First-principles data

At the DFT-r2SCAN level, Sc6Zr2N (C2/c) shows an avg. Bader vol. (Sc) of 17.6 Å3, an avg. Bader vol. (Zr) of 37.1 Å3 and an avg. Bader vol. (N) of 15.4 Å3.